## hydroxylated monoclinic HfO2(-111), with 2.3 terminal OH, 2.3 bridging OH and 2.3 H2O per nm², C atom (in C5HF6O2; bonded to H and 2 C) of reacted hexafluoroacetylacetone (enol) (split into C5HF6O2 (on Hf) and H (on O)), coverage 0.76 per nm²
PBEsol ΔSCF on r²SCAN+rVV10 geometries results
remark: its lab check passed, but had no case like this; other products may be lower
core-level C 1s binding energy (from the vacuum level of the adsorbate-free surface, calibrated to one measured line): 289.78 eV